First-principles data

compound; symmetry; case; theory; remark; E(ε) − E(0) [meV per atom]
W₃MoO₁₂ (tungsten molybdenum oxide); I4mm; +1% biaxial strain in the (001) plane, other dimensions held; PBEsol; doubtful; 4.152